DFT results

A beryllium dopant on a cobalt site in B2 CoFe (Pm3̄m, no. 221) (substituted fraction x = 1/16) was studied in optPBE-vdW, where its D(E) averaged from about 0.4 eV below to about 0.4 eV above EF equals 0.917 states/eV per atom, its spin polarization around the Fermi energy equals -66.28 %, its net magnetic moment of the simulation cell (spin only) equals 68.83 Bohr magnetons and its maximum local spin moment equals 2.719 Bohr magnetons.

a (112̄0)-oriented Ti₂V₂C₃N surface (R3̄m, no. 166) (5.9 Å thick layer) was studied in PBEsol, where its WF equals 4.1 eV.

Within PBEsol+D3, a (010)-oriented Cd₂HgSeTe₂ surface (Cmc2₁, no. 36) (3.9 Å thick layer) is found to have an IP of 5.4 eV.

Within HSE06, a silicon dopant on a carbon site (site 2 of 4) in W₂Mo₅C₇ (P6̄m2, no. 187) (doped with 14.3% silicon) is found to have a D(E) averaged from about 0.4 eV below to about 0.4 eV above EF of 0.229 states/eV per atom.

a (010)-oriented RaSrCdSb₂ surface (Cmc2₁, no. 36) (9.4 Å thick layer) was studied in SCAN+rVV10, where its EA equals 2.0 eV.

Within PET-MAD-S 1.6 (machine-learned potential), a neutral titanium vacancy in TiNb₂Sn (P4₂/mmc, no. 131) (relative to the pure elements, supercell of 32 atoms) is found to have an energy of formation of 2.5 eV.

Within LDA, a freestanding sheet of ordered SnS₁.₅Se₀.₅ (Cm, no. 8) (number of layers: 1) (remark: doubtful) is found to have an EA of 5.6 eV.

Within SevenNet-l3i5 (machine-learned potential), a neutral arsenic-on-osmium antisite defect in skutterudite LaOs₄As₁₂ (relative to the pure elements, supercell of 34 atoms) is found to have an energy of formation of 1.6 eV.